DFT results

According to r2SCAN, interstitial C in Rh (Fm-3m) (most stable site, C next to 6 Rh, C taken from diamond) (remark: this method missed its lab check on heats of solution) has a solution energy (without zero-point energy) of 0.98 eV.